Computed values

Calculations on monoclinic CdZn2SeS2 in Cc with MS-B86bl (remark: doubtful: it includes the strain energy of another functional's geometry) yield an E_mix (ref. CdZn2Se3 and CdZn2S3, both Cc) of 4.612 meV/atom.